Simulation summary

Q: What does r2SCAN+rVV10 give for C30H24CdN4O8 (space group P-1)?
A: The elastic tensor component C45 is -9.6 GPa, the elastic tensor component C46 is -5.2 GPa and the elastic tensor component C56 is -1.3 GPa.

Q: What does r²SCAN give for Heusler LiNi2Sn?
A: The elastic tensor component C11 is 130 GPa, the elastic tensor component C12 is 120 GPa and the elastic tensor component C44 is 78.2 GPa.

Q: What does r²SCAN give for CuSnY2 (space group Amm2)?
A: The elastic tensor component C11 is 113 GPa, the elastic tensor component C12 is 56.1 GPa, the elastic tensor component C13 is 45.4 GPa, the elastic tensor component C22 is 103 GPa, the elastic tensor component C23 is 40.9 GPa and the elastic tensor component C33 is 134 GPa.

Task: estimate the r²SCAN result for La2NiIr (space group P21/m).
Answer: elastic tensor component C46 5.3 GPa

Task: estimate the r2SCAN+rVV10 result for C24H24N4O4Si (space group P-1).
Answer: elastic tensor component C44 9.4 GPa, elastic tensor component C55 6.8 GPa, elastic tensor component C66 3.5 GPa, elastic tensor component C14 0.5 GPa, elastic tensor component C15 -1.2 GPa and elastic tensor component C16 -1.6 GPa

Q: What does r²SCAN give for FeN2Sr2 (space group P-1)?
A: The elastic tensor component C11 is 115 GPa, the elastic tensor component C12 is 48.8 GPa, the elastic tensor component C13 is 52.9 GPa, the elastic tensor component C22 is 129 GPa, the elastic tensor component C23 is 41.6 GPa and the elastic tensor component C33 is 135 GPa.

Task: estimate the r²SCAN result for MgZn3W4O16 (space group P2).
Answer: elastic tensor component C44 58.0 GPa, elastic tensor component C55 75.3 GPa, elastic tensor component C66 41.1 GPa, elastic tensor component C15 -13.8 GPa, elastic tensor component C25 -1.9 GPa and elastic tensor component C35 -14.0 GPa

Task: estimate the r²SCAN result for Mo3Ta4Ti4 (space group C2/m).
Answer: elastic tensor component C44 78.2 GPa, elastic tensor component C55 78.1 GPa, elastic tensor component C66 48.2 GPa, elastic tensor component C15 -2.2 GPa, elastic tensor component C25 2.0 GPa and elastic tensor component C35 2.2 GPa

Task: estimate the r²SCAN result for Sr4Pd3Sn (space group Pmm2).
Answer: elastic tensor component C44 14.6 GPa, elastic tensor component C55 19.2 GPa and elastic tensor component C66 19.3 GPa

Task: estimate the r2SCAN+rVV10 result for HfSiTe (space group P4/nmm).
Answer: elastic tensor component C11 196 GPa, elastic tensor component C12 39.4 GPa, elastic tensor component C13 25.3 GPa, elastic tensor component C33 42.5 GPa, elastic tensor component C44 29.4 GPa and elastic tensor component C66 80.8 GPa

Q: What does r2SCAN+rVV10 give for BiFO (space group Pnma)?
A: The elastic tensor component C11 is 109 GPa, the elastic tensor component C12 is 66.3 GPa, the elastic tensor component C13 is 46.3 GPa, the elastic tensor component C22 is 160 GPa, the elastic tensor component C23 is 53.0 GPa and the elastic tensor component C33 is 128 GPa.

Q: What does r²SCAN give for Cs2Pt (space group P63/mmc)?
A: The elastic tensor component C11 is 29.4 GPa, the elastic tensor component C12 is 22.5 GPa, the elastic tensor component C13 is 9.6 GPa, the elastic tensor component C33 is 19.5 GPa and the elastic tensor component C44 is 10.7 GPa.

Q: What does r²SCAN give for Eu2TiO5 (space group Pnma)?
A: The elastic tensor component C44 is 85.2 GPa, the elastic tensor component C55 is 50.6 GPa and the elastic tensor component C66 is 67.6 GPa.

Q: What does r²SCAN give for CsKMo3O10 (space group P-1)?
A: The elastic tensor component C11 is 64.6 GPa, the elastic tensor component C12 is 22.6 GPa, the elastic tensor component C13 is 15.8 GPa, the elastic tensor component C22 is 41.5 GPa, the elastic tensor component C23 is 15.3 GPa and the elastic tensor component C33 is 24.1 GPa.

Task: estimate the r²SCAN result for BaLaZn2 (space group P4/mmm).
Answer: elastic tensor component C11 57.0 GPa, elastic tensor component C12 23.9 GPa, elastic tensor component C13 19.8 GPa, elastic tensor component C33 64.9 GPa, elastic tensor component C44 20.9 GPa and elastic tensor component C66 27.3 GPa

Q: What does r²SCAN give for AuIrLa3 (space group Cmcm) (remark: elastically unstable)?
A: The elastic tensor component C11 is 89.3 GPa, the elastic tensor component C12 is 48.0 GPa, the elastic tensor component C13 is 39.4 GPa, the elastic tensor component C22 is 59.1 GPa, the elastic tensor component C23 is 40.5 GPa and the elastic tensor component C33 is 84.5 GPa.

Task: estimate the r²SCAN result for ScSe4Ti2 (space group C2/m).
Answer: elastic tensor component C46 5.0 GPa

Task: estimate the r²SCAN result for YHfRh2 (space group P4/mmm).
Answer: elastic tensor component C11 190 GPa, elastic tensor component C12 125 GPa, elastic tensor component C13 117 GPa, elastic tensor component C33 199 GPa, elastic tensor component C44 43.1 GPa and elastic tensor component C66 44.7 GPa

Task: estimate the r2SCAN+U result for Cu2NiO24P6V3 (space group P1).
Answer: elastic tensor component C45 8.2 GPa, elastic tensor component C46 -4.8 GPa and elastic tensor component C56 0.8 GPa

Q: What does r²SCAN give for AuZn5Zr4 (space group C2/m)?
A: The elastic tensor component C11 is 162 GPa, the elastic tensor component C12 is 104 GPa, the elastic tensor component C13 is 74.6 GPa, the elastic tensor component C22 is 193 GPa, the elastic tensor component C23 is 70.1 GPa and the elastic tensor component C33 is 206 GPa.

Q: What does r²SCAN give for NaPd3Si2 (space group Imm2)?
A: The elastic tensor component C44 is 46.2 GPa, the elastic tensor component C55 is 58.9 GPa and the elastic tensor component C66 is 45.0 GPa.

Task: estimate the r²SCAN result for CrRh2Ru (space group Pmm2).
Answer: elastic tensor component C44 102 GPa, elastic tensor component C55 144 GPa and elastic tensor component C66 123 GPa

Q: What does r²SCAN give for Al12GaY4 (space group Im-3m)?
A: The elastic tensor component C11 is 91.8 GPa, the elastic tensor component C12 is 64.5 GPa and the elastic tensor component C44 is 41.7 GPa.

Q: What does r²SCAN give for Ca3Cu2Si3 (space group Cmcm)?
A: The elastic tensor component C44 is 40.4 GPa, the elastic tensor component C55 is 50.6 GPa and the elastic tensor component C66 is 36.1 GPa.